First-principles data

Within MS-B86bl, monoclinic Au3Rb2KCs3F3 (Cm) (remark: doubtful: it includes the strain energy of another functional's geometry) is found to have a formation energy of -1.3 eV/atom.

Within DFT-LDA, trigonal NiIr2Si6 (P-3m1) is found to have a formation energy of -0.5 eV/atom.

Within HSE, monoclinic GaAl3N2PAs (Cm) is found to have a density of states within about 0.4 eV of the Fermi level of 0.095 states/eV per atom and an energy of mixing from Ga4N2PAs and Al4N2PAs in the I-42m structure of -5.223 meV/atom.

orthorhombic Ti2Hf2CN3 (Cmmm) was studied in GGA-PBEsol (remark: without LO-TO splitting), where its highest zone-center phonon frequency equals 735 cm-1.

KGaH2 (Cmcm) was studied in MACE-MPA-0 (machine-learned potential), where its shear modulus (Hill average) equals 11.45 GPa, its Young's modulus (Hill average) equals 28.50 GPa, its Poisson's ratio (Hill average) equals 0.245, its longitudinal speed of sound in a polycrystal equals 3.709 km/s, its transverse speed of sound in a polycrystal equals 2.156 km/s and its elastic Debye temperature equals 268.4 K.

Within GGA-PBEsol, cubic WO2 (Fm-3m) ((001) in-plane biaxial strain of +0.5%) is found to have a lowest optical phonon at the zone centre (negative if imaginary) of -190.4 cm⁻¹.

cubic Pd3NiSi8 (Pm-3m) was studied in r²SCAN, where its bulk modulus equals 140 GPa.

Within GGA-PBEsol, monoclinic Rb4Fr2IBr5 (C2/m) is found to have a static dielectric constant of 6.